| crystal | symmetry | case | functional | result | experimental value |
|---|---|---|---|---|---|
| 2H-ZnSe(21-30) surface | - | top layer ZnSe, then ZnSe | r2SCAN meta-GGA | surface energy 0.4 J/m2 | ZnSe (F-43m): surface energy = 0.6 J/m² ((110) face, fracture energy, fracture experiments) |
| nickel vanadium oxide (NiV2O6) | P-1, triclinic | (110) surface plane, top layer O, then half a plane of O, O, V and V2O2, from the bulk band edges | r2SCAN+U | electron affinity 6.2 eV | - |